Simulation summary

[rev-vdW-DF2] the reaction Al(N(CH3)2)* → Al* + N(CH3)2* on Al/Sc-terminated Al3Sc(111): r(Al···N) of the scissile bond in the transition structure = 2.82 Å, imaginary frequency of the transition state (magnitude, rigid slab) = 123 cm^-1, net charge on the adsorbate at the saddle point (Bader partitioning) = -0.37 e, ZPE correction to the forward barrier = -0.04 eV